Calculated properties

zinc-blende magnesium telluride by r2SCAN meta-GGA => ε$_{inf}$ 4.96, lowest zone-centre optical mode frequency 238 cm⁻¹, highest zone-centre phonon wavenumber with the longitudinal-optical (LO) correction 288 cm⁻¹
CaAl$_{2}$O$_{4}$ (monocalcium aluminate) (space group P2$_{1}$/m) by r2SCAN meta-GGA => ε$_{inf}$ 3.08
ScAlO3 perovskite (space group Pnma) by r2SCAN0 => ε$_{inf}$ 3.71, lowest zone-centre optical mode frequency 154 cm⁻¹, highest zone-centre phonon wavenumber with the longitudinal-optical (LO) correction 846 cm⁻¹
Ga1 Na1 O5 Te1 (space group C2/c) by r2SCANh => ε$_{inf}$ 3.19, lowest zone-centre optical mode frequency 68 cm⁻¹, highest zone-centre phonon wavenumber with the longitudinal-optical (LO) correction 882 cm⁻¹
barium erbium silver sulfide (BaErAgS$_{3}$) (space group C2/m) by r2SCANh => ε$_{inf}$ 5.69, lowest zone-centre optical mode frequency 21 cm⁻¹, highest zone-centre phonon wavenumber with the longitudinal-optical (LO) correction 300 cm⁻¹
strontium gallium oxide (Sr$_{3}$Ga$_{2}$O$_{6}$) (space group I4/mmm) by r2SCANh => ε$_{inf}$ 3.61, lowest zone-centre optical mode frequency 87 cm⁻¹, highest zone-centre phonon wavenumber with the longitudinal-optical (LO) correction 707 cm⁻¹
magnesium mercury selenide (Mg$_{2}$HgSe$_{3}$) (space group Cmc2$_{1}$) by HSEsol => ε$_{inf}$ 5.37, lowest zone-centre optical mode frequency 33 cm⁻¹, highest zone-centre phonon wavenumber with the longitudinal-optical (LO) correction 325 cm⁻¹
calcium zinc oxide (CaZnO$_{2}$) (space group Pmc2$_{1}$) by HSE06 hybrid DFT => ε$_{inf}$ 3.30, lowest zone-centre optical mode frequency 90 cm⁻¹, highest zone-centre phonon wavenumber with the longitudinal-optical (LO) correction 605 cm⁻¹
O8 Si1 Zr3 (space group I-42m) by r2SCAN meta-GGA => ε$_{inf}$ 4.62, lowest zone-centre optical mode frequency 131 cm⁻¹, highest zone-centre phonon wavenumber with the longitudinal-optical (LO) correction 926 cm⁻¹, mean polar phonon frequency 201 cm⁻¹
Zn2GeO4 (space group R-3) by HSE06 hybrid DFT => ε$_{inf}$ 3.04, lowest zone-centre optical mode frequency 68 cm⁻¹, highest zone-centre phonon wavenumber with the longitudinal-optical (LO) correction 824 cm⁻¹
Ag2 Cd1 Se4 Si1 (space group I-42m) by r2SCANh => ε$_{inf}$ 6.54, lowest zone-centre optical mode frequency 30 cm⁻¹, highest zone-centre phonon wavenumber with the longitudinal-optical (LO) correction 432 cm⁻¹
As1 O5 P1 (space group P2$_{1}$2$_{1}$2$_{1}$) by HSE06 hybrid DFT => ε$_{inf}$ 2.92, lowest zone-centre optical mode frequency 50 cm⁻¹, highest zone-centre phonon wavenumber with the longitudinal-optical (LO) correction 1208 cm⁻¹
SrGa2O4 (space group P63) by r2SCANh => ε$_{inf}$ 3.07, lowest zone-centre optical mode frequency 47 cm⁻¹, highest zone-centre phonon wavenumber with the longitudinal-optical (LO) correction 826 cm⁻¹
HfSi2O6 (space group C2/c) by r2SCAN meta-GGA => ε$_{inf}$ 2.89, lowest zone-centre optical mode frequency 73 cm⁻¹, highest zone-centre phonon wavenumber with the longitudinal-optical (LO) correction 1218 cm⁻¹
Al1 Cd1 Sb1 Te1 (space group R3m) by r2SCAN meta-GGA => ε$_{inf}$ 9.05, lowest zone-centre optical mode frequency 40 cm⁻¹, highest zone-centre phonon wavenumber with the longitudinal-optical (LO) correction 316 cm⁻¹
Dy1 N1 O4 (space group Pcca) by r2SCANh => ε$_{inf}$ 3.12, lowest zone-centre optical mode frequency 39 cm⁻¹, highest zone-centre phonon wavenumber with the longitudinal-optical (LO) correction 1715 cm⁻¹
Ge1 Hg2 P4 Si1 (space group I-4) by r2SCANh => ε$_{inf}$ 11.83, lowest zone-centre optical mode frequency 44 cm⁻¹, highest zone-centre phonon wavenumber with the longitudinal-optical (LO) correction 483 cm⁻¹
sodium cobalt oxide (Na$_{4}$CoO$_{3}$) (space group Cc) by HSE06, on the structure from r2SCAN+U => ε$_{inf}$ 2.90
Hg$_{2}$Nb$_{2}$O$_{7}$ pyrochlore by r2SCAN meta-GGA => ε$_{inf}$ 6.90, lowest zone-centre optical mode frequency -109 cm⁻¹, highest zone-centre phonon wavenumber with the longitudinal-optical (LO) correction 872 cm⁻¹
MgGa2SnAs4 (space group I-42m) by HSEsol => ε$_{inf}$ 10.45, lowest zone-centre optical mode frequency 71 cm⁻¹, highest zone-centre phonon wavenumber with the longitudinal-optical (LO) correction 338 cm⁻¹
strontium zinc oxide (SrZn$_{2}$O$_{3}$) (space group Cmc2$_{1}$) by PBE0 => ε$_{inf}$ 3.44, lowest zone-centre optical mode frequency 86 cm⁻¹, highest zone-centre phonon wavenumber with the longitudinal-optical (LO) correction 582 cm⁻¹
zinc tantalum nitride (Zn$_{2}$TaN$_{3}$) (space group Cmc2$_{1}$) by r2SCAN meta-GGA => ε$_{inf}$ 6.37
titanium tin oxide (Ti$_{3}$SnO$_{8}$) (space group Cmmm) by r2SCAN meta-GGA => ε$_{inf}$ 6.09, lowest zone-centre optical mode frequency -57 cm⁻¹, highest zone-centre phonon wavenumber with the longitudinal-optical (LO) correction 800 cm⁻¹
pyrochlore yttrium pyrogermanate by r2SCAN+U => ε$_{inf}$ 4.08, lowest zone-centre optical mode frequency 84 cm⁻¹, highest zone-centre phonon wavenumber with the longitudinal-optical (LO) correction 753 cm⁻¹, highest principal index of refraction 2.02, mean polar phonon frequency 235 cm⁻¹
As1 Cs1 S4 Sb1 (space group P-1) by r2SCAN meta-GGA => ε$_{inf}$ 6.56
double perovskite Gd$_{2}$ZnTiO$_{6}$ by HSE06, on the structure from r2SCAN => ε$_{inf}$ 4.63
copper molybdenum oxide (Cu$_{2}$MoO$_{5}$) (space group C2/m) by HSE06 hybrid DFT => ε$_{inf}$ 3.87, lowest zone-centre optical mode frequency 64 cm⁻¹, highest zone-centre phonon wavenumber with the longitudinal-optical (LO) correction 1027 cm⁻¹
Gd5Y3O12 (space group I212121) by HSE06, on the structure from r2SCAN => ε$_{inf}$ 3.62
Mg(IO$_{3}$)$_{2}$·H$_{2}$O (space group P2$_{1}$/c) by r2SCAN0 => ε$_{inf}$ 2.76, lowest zone-centre optical mode frequency -19 cm⁻¹, highest zone-centre phonon wavenumber with the longitudinal-optical (LO) correction 3803 cm⁻¹
ilmenite-type ZnGeO3 (space group R-3) by r2SCAN meta-GGA => ε$_{inf}$ 4.03, lowest zone-centre optical mode frequency 132 cm⁻¹, highest zone-centre phonon wavenumber with the longitudinal-optical (LO) correction 704 cm⁻¹
calcium hafnium oxide (Ca$_{2}$HfO$_{4}$) (space group Pbam) by r2SCAN0 => ε$_{inf}$ 3.39, lowest zone-centre optical mode frequency 82 cm⁻¹, highest zone-centre phonon wavenumber with the longitudinal-optical (LO) correction 687 cm⁻¹
Ag2 Ge1 Mg1 O4 (space group Pc) by r2SCAN meta-GGA => ε$_{inf}$ 4.06, lowest zone-centre optical mode frequency 44 cm⁻¹, highest zone-centre phonon wavenumber with the longitudinal-optical (LO) correction 804 cm⁻¹, dielectric factor 1/ε∞ − 1/ε0 in the Fröhlich coupling 0.13439